DFT results

PtPd₃Sb (platinum palladium antimonide) [C2/m, no. 12], Au substituting for Pd (next to 6 Pd, 1 Pt and 5 Sb), site fraction 1/18 / PBEsol / density of states within about 0.4 eV of the Fermi energy 0.652 states/eV per atom